Computed values

Crystal & System & Theory & Remark & Result \\
\hline
a-In-Ga-O (cation ratio In:Ga = 1:2) & In atom (bonded to 6 O; 3.93 Å from the defect) at an O vacancy (charge 0; the missing O was bonded to 2 In and 1 Ga; nearest metals In at 1.6 Å, Ga at 1.8 Å, In at 2.7 Å, Ga at 3.0 Å and Ga at 3.3 Å) & r²SCAN & such values missed their lab check, which had only other elements; a learned potential made the glass & quadrupole coupling constant C_Q of ¹¹⁵In -179 MHz; asymmetry parameter η of the electric field gradient tensor 0.74 \\
amorphous In-Zn oxide (In:Zn = 5:1) & In atom (bonded to 5 O; to 6 O without the defect; 3.20 Å from the defect) at interstitial H (charge -1; as a hydroxyl; nearest metals Zn at 2.4 Å, In at 2.6 Å, In at 2.9 Å, In at 3.0 Å and In at 3.0 Å) & HSE06 on r2SCAN geometries & such values missed their lab check, which had only other elements; a learned potential made the glass; the structure isn't a minimum in HSE06; it may ionize in a larger cell; metals trap two of the electrons, and in HSE06 such forms are almost never as stable as charge +1; includes a lasting rearrangement of the glass & quadrupole coupling constant C_Q of ¹¹⁵In 206 MHz \\
amorphous indium gallium zinc oxide with an atomic ratio of In:Ga:Zn = 5:1:6 & In atom (with a share of the trapped electrons; neighbours O at 2.25, 2.26, 2.34, 2.34 and 2.43 Å; nearest metal Zn at 2.97 Å; 2.41 Å from the defect) at interstitial H (charge -1; as a hydroxyl; nearest metals Zn at 2.4 Å, In at 2.4 Å, Zn at 2.4 Å, In at 2.5 Å and Zn at 2.9 Å) & HSE06 on r2SCAN geometries & such values missed their lab check, which had only other elements; a learned potential made the glass; the structure isn't a minimum in HSE06; it may ionize in a larger cell; metals trap two of the electrons, and in HSE06 such forms are almost never as stable as charge +1 & quadrupole coupling constant C_Q of ¹¹⁵In -180 MHz; asymmetry parameter η of the electric field gradient tensor 0.22 \\
a-In-Ga-O (cation ratio In:Ga = 3:1) & In atom (bonded to 6 O at 2.08 to 2.34 Å), defect-free, quenched sample 8 & r2SCAN with semicore states & such values missed their lab check, which had only other elements; a learned potential made the glass & quadrupole coupling constant C_Q of ¹¹⁵In 180 MHz \\